When HfZr5N6 (C2/m) is calculated with DFT-r2SCAN, the formation energy per atom is -1.9 eV atom⁻¹.
When Sc4Se3S (Pm-3m) is calculated with DFT-r2SCAN, the formation energy per atom is -1.9 eV atom⁻¹.
We ran DFT-r2SCAN on Li2ZrWO6 (R3, No. 146) and found that its maximum electromechanical coupling coefficient k_t² is 12.1 %, its d33,max is 17.4 pC/N, its maximum longitudinal piezoelectric stress coefficient is 3.21 C/m², its largest thin-film transverse piezoelectric coefficient e31,f is 2.42 C/m², its maximum piezoelectric voltage constant g33 is 43.0 mV m/N and its highest thin-film figure of merit for energy harvesting (e31,f²/ε) is 16.8 GPa.
When Sr5Bi3O12 (P-1, No. 2) is calculated with r2SCAN, with independent particles, the 248 nm k value of the film is 0.34 and the real part of the film's complex refractive index at 248 nm is 1.98.
We ran r2SCAN, with independent particles on Hf5GaSn3 (P63/mcm) and found that its 193 nm k value of the film is 2.56 and its real part of the film's complex refractive index at 193 nm is 1.78.
We ran DFT-r2SCAN on Sc2Mg3Ni2 (Cmmm, No. 65) and found that its r2SCAN λ⟨ω²⟩ with spin-orbit correction where applied is 122 meV², its Allen-Dynes logarithmic average frequency ωln (r2SCAN, any SOC correction included) is 16.0 meV and its thermodynamic critical magnetic field at 0 K is 0 mT.
We ran TASK on dimagnesium tricarbide (C2/m, No. 12) and found that its excess of the minimum direct energy gap over Eg (DFT, TASK functional) is 0.93 eV.
We ran DFT-r2SCAN on BaTm2O4 (Cmcm) and found that its G is 65 GPa and its Young modulus is 168 GPa.